Calculations on the band of the antisymmetric N-C stretch of CH3 bonded to N (mixed with the rock of CH3 bonded to N; the lower in wavenumber of 2 such; one mode per cell) at the reacting site after the step N-H* + Hf(NMe2)4 → N-Hf(NMe2)3* + HNMe2 on AlN(10-10), with one NH2 on each top Al and one H on each top N (0.9 nm² cell) with r2SCAN+rVV10 (remark: noisy force constants; the product may have lower forms) yield a harmonic frequency of 1127 1/cm. Calculations on the Si_La–Vac_O complex in hexagonal La₂O₃ (charge 0, spin 1/2, on the O site with 4 La at a mean 2.39 Å, about Cs symmetry, nucleus: La with 7 O at 2.33 to 2.77 Å, 3.85 Å from the atom with the most spin, mean of 2 alike) with r2SCAN on HSE06 geometries (remark: hardly checked against measurements for such a metal; this charge is never the stable one; the orbital term is left out, and may be large; the isotropic part lacks core polarization) yield a ¹³⁹La Fermi contact hyperfine coupling of 15.5 MHz and an anisotropic ¹³⁹La hyperfine coupling constant b (A∥ = a + 2b) of -0.36 MHz. Calculations on titanium at the Σ9 (114)[1-10] symmetric tilt grain boundary in fcc iridium (A = 1.25 nm² per solute) with r2SCAN (remark: this method missed its lab check) yield an energy change on moving the solute from a substitutional site in bulk Ir to the most stable segregation site of -0.41 eV. Calculations on the point defect Oᵢ in ordered In₀.₁₂₅Al₀.₈₇₅N (Cm, monoclinic) (ordered compound, μi set to the pure elements) with rev-vdW-DF2 with HSE06 band edges (remark: a lower state may be missing; not checked against measurements) yield a formation energy with the Fermi level at midgap of 0.50 eV.